First-principles data

| formula | system | theory | remark | result |
|---|---|---|---|---|
| P42/nmc-phase Hf0.5Zr0.5O2 whose cation sites are 6.25% Sc and whose O sites are 1.56% vacant, the vacancies compensating the dopant | clamped to the polar phase's (111) plane at +1% biaxial strain, in its own lowest orientation, one quasi-random Hf15Zr15Sc2O63 cell | r2SCAN+rVV10 | the tetragonal cell is distorted, and is tetragonal only on average | mean Born effective charge of Sc 3.95 e; mean Born effective charge of Hf 5.23 e; mean Born effective charge of Zr 5.34 e; mean Born effective charge of O -2.64 e |
| gallium phosphide GaP | O-on-P substitution (OP), net spin 0 μB at charge +1 and 1 μB at charge 0 | HISS | other motions may carry the capture; this level is far from its measurements; such barriers missed their lab check, and real ones can be far lower | Marcus capture barrier (electron capture at charge +1) 0.13 eV |